Computed values

Crystal	Case	Functional	Remark	Result
non-crystalline HfO<sub>2</sub> with 6.7 surface OH groups per square nanometer	reaction [CH3S]* + HfCl4 → Cl* + [CH3S]HfCl3 at a full inhibitor layer of methanethiol (bound by MeSH + OH* → CH3S* + H2O; 3.3 per nm²), less one molecule per cell,, 1.19 nm² slab cell, gas phase at 10 Pa	transition-state theory on HSE06-D3(BJ)//r²SCAN+rVV10	not checked against measurements; in the adsorbed product the ligand only bridges to the surface; one patch of a glass that a learned potential made; with estimated vibrations	activation energy from the local Arrhenius slope for gaseous product desorption at 250 °C 1.82 eV; log10 of the desorption rate constant of the gaseous product in s⁻¹ at 250 °C 1.6
non-crystalline SiO<sub>2</sub> with 4.1 surface OH groups per square nanometer	reaction C10H23Si* + H2 → C10H24Si + H* at a full inhibitor layer of (dimethylamino)dimethyl(octyl)silane (bound by SiMe2(nOct)(NMe2) + H* → SiC10H23* + C2H7N; 2.8 per nm²), 1.45 nm² slab cell, gas phase at 10 Pa	transition-state theory on r²SCAN+rVV10	this method missed its lab check on layers' densities and losses; one patch of a glass that a learned potential made; the reference surface relaxed to a lower form; the slab has a lower form	activation energy from the local Arrhenius slope for gaseous product desorption at 250 °C 0.90 eV; log10(ν<sub>des</sub> / s⁻¹) of the gaseous product at 250 °C 19.3; log10 of the desorption rate constant of the gaseous product in s⁻¹ at 250 °C 10.7
Si(100)-(2×1), with one H on each dimer atom, carrying the product of Si-H* + Ru(EtCp)(dmpd) → Si-Ru(EtCp)* + Hdmpd	reaction Ru(EtCp)* + H2 → RuH* + EtCpH, 1.18 nm² slab cell, gas phase at 10 Pa	transition-state theory on rev-vdW-DF2//r²SCAN+rVV10	not checked against measurements; other bonds change too; the reference surface relaxed to a lower form	activation energy from the local Arrhenius slope for gaseous product desorption at 250 °C 2.28 eV; log10 of the desorption rate constant of the gaseous product in s⁻¹ at 250 °C -3.1
bare Pt(111) slab	reaction C4H7O* + H2O → butanal + OH* at a full inhibitor layer of butanal (bound by butanal → C4H7O* + ½ H2; 5.4 per nm²), 1.67 nm² slab cell, gas phase at 10 Pa	transition-state theory on rev-vdW-DF2//r²SCAN+rVV10	r2SCAN+rVV10 missed its lab check on layers' densities and losses; other bonds change too	activation energy from the local Arrhenius slope for gaseous product desorption at 250 °C 0.69 eV; log10 of the desorption rate constant of the gaseous product in s⁻¹ at 250 °C 11.0
amorphous Al<sub>2</sub>O<sub>3</sub> with 7.2 OH per nm² after the reaction O-H* + Mo(PhEt)2 → O-Mo(PhEt)(PhEt·H)*	reaction Mo(PhEt)(PhEt·H)* + H2 → MoH(PhEt)* + PhEt·H2, 2.22 nm² slab cell, gas phase at 10 Pa	transition-state theory on optB88-vdW//r²SCAN+rVV10	not checked against measurements; one patch of a glass that a learned potential made; the slab has a lower form; with estimated vibrations	activation energy from the local Arrhenius slope for gaseous product desorption at 250 °C 1.28 eV; log10 of the desorption rate constant of the gaseous product in s⁻¹ at 250 °C 7.2
NH<sub>2</sub>/NH-terminated amorphous Si<sub>3</sub>N<sub>4</sub> (4.3 NH<sub>2</sub>/nm², 4.3 NH/nm²)	reaction N-H* + Mn(iPr-amd)2 → N-Mn(iPr-amd)* + HiPr-amd (Mn(iPr-amd)2 = bis(N,N'-diisopropylacetamidinato)manganese), 2.33 nm² slab cell, gas phase at 10 Pa	transition-state theory on HSE06-D3(BJ)//r²SCAN+rVV10	not checked against measurements; its edge-sharing tetrahedra may be unusually reactive; one patch of a glass that a learned potential made; the slab has a lower form	activation energy from the local Arrhenius slope for gaseous product desorption at 250 °C 1.26 eV; log10 of the desorption rate constant of the gaseous product in s⁻¹ at 250 °C 7.7
bare Ru(0001) slab	reaction [C6H6O3P]* + Ru(tmm)(CO)3 → [C6H6O3P]Ru(tmm)(CO)2* + CO (Ru(tmm)(CO)3 = tricarbonyl(trimethylenemethane)ruthenium) at a full inhibitor layer of phenylphosphonic acid (bound by PhPO3H2 → PC6H6O3* + ½ H2; 1.9 per nm²), 1.57 nm² slab cell, gas phase at 10 Pa	transition-state theory on rev-vdW-DF2//r²SCAN+rVV10	not checked against measurements; with estimated vibrations	activation energy from the local Arrhenius slope for gaseous product desorption at 250 °C 0.40 eV; log10 of the desorption rate constant of the gaseous product in s⁻¹ at 250 °C 10.7
a-MoO<sub>3</sub> surface (4.1 OH nm⁻²) representing the native oxide of molybdenum	reaction [C2H5O]* + MoO2Cl2 → Cl* + [C2H5O]MoO2Cl at a full inhibitor layer of ethanol (bound by EtOH + OH* → C2H5O* + H2O; 3.4 per nm²), 1.46 nm² slab cell, gas phase at 10 Pa	transition-state theory on r²SCAN+rVV10	not checked against measurements; one patch of a glass that a learned potential made; with estimated vibrations	activation energy from the local Arrhenius slope for gaseous product desorption at 400 °C 0.94 eV; log10(ν<sub>des</sub> / s⁻¹) of the gaseous product at 400 °C 19.3; log10 of the desorption rate constant of the gaseous product in s⁻¹ at 400 °C 12.3
(0001)-oriented wurtzite ZnO with a hydroxyl-terminated surface carrying 5.6 bridged OH groups/nm²	reaction O-H* + MoF6 → O-MoF5* + HF (with that O pulled off the surface in the product's settled form), 1.08 nm² slab cell, gas phase at 10 Pa	transition-state theory on rev-vdW-DF2//r²SCAN+rVV10	not checked against measurements; the polar slab has an unscreened field	activation energy from the local Arrhenius slope for gaseous product desorption at 250 °C 0.47 eV; log10 of the desorption rate constant of the gaseous product in s⁻¹ at 250 °C 10.7
TiN(111) covered by a complete O layer continuing the N sublattice, with H on one third of the O atoms	reaction O-H* + Hf(MeCp)2Me(OMe) → O-Hf(MeCp)2(OMe)* + CH4 (Hf(MeCp)2Me(OMe) = methoxo(methyl)bis(methylcyclopentadienyl)hafnium), 1.62 nm² slab cell, gas phase at 10 Pa	transition-state theory on optB88-vdW//r²SCAN+rVV10	not checked against measurements	activation energy from the local Arrhenius slope for gaseous product desorption at 250 °C 0.17 eV; log10 of the desorption rate constant of the gaseous product in s⁻¹ at 250 °C 11.4
bare Mo(110) slab	reaction [C4H9S]* + Si(NCO)4 → NCO* + [C4H9S]Si(NCO)3 at a full inhibitor layer of butanethiol (bound by BuSH → C4H9S* + ½ H2; 5.9 per nm²), 1.54 nm² slab cell, gas phase at 10 Pa	transition-state theory on r²SCAN+rVV10	not checked against measurements; with estimated vibrations	activation energy from the local Arrhenius slope for gaseous product desorption at 250 °C 1.58 eV; log10(ν<sub>des</sub> / s⁻¹) of the gaseous product at 250 °C 24.7; log10 of the desorption rate constant of the gaseous product in s⁻¹ at 250 °C 9.4
amorphous WO3 with 4.1 OH per nm² (a model of tungsten's native oxide)	reaction O-H* + MoCl5 → O-MoCl4* + HCl at a full inhibitor layer of trimethoxy(propyl)silane (bound by Si(nPr)(OMe)3 + H* → SiC5H13O2* + CH4O; 2.0 per nm²), 1.46 nm² cell, gas at 10 Pa	transition-state theory on HSE06-D3(BJ)//r²SCAN+rVV10	not checked against measurements; a surface atom is drawn up, over an unknown barrier; one patch of a glass that a learned potential made; with estimated vibrations	activation energy from the local Arrhenius slope for gaseous product desorption at 400 °C 0.57 eV; log10 of the desorption rate constant of the gaseous product in s⁻¹ at 400 °C 10.5